Computed values

half-Heusler RuTaSb, uniaxial [001] strain of +3.6%, laterally clamped by GGA-PBEsol -> total energy per atom referenced to zero strain 20.41 meV atom⁻¹, σ (uniaxial, tension positive) 9.404 GPa
orthorhombic CsO (#64), +2.25% [010] uniaxial strain by r²SCAN -> total energy per atom referenced to zero strain 1.245 meV atom⁻¹, σ (uniaxial, tension positive) 0.669 GPa
orthorhombic CuRuZr₄ (#65), -0.5% equibiaxial strain in (100) by PET-OMAD-S (machine-learned potential) -> total energy per atom referenced to zero strain 0.475 meV atom⁻¹, direction-averaged in-plane stress σ_ip (positive for tension) -0.850 GPa
BaLaNO (R3m), +0.5% biaxial strain in the (10-10) plane by TM -> total energy per atom referenced to zero strain 0.203 meV atom⁻¹, direction-averaged in-plane stress σ_ip (positive for tension) 0.510 GPa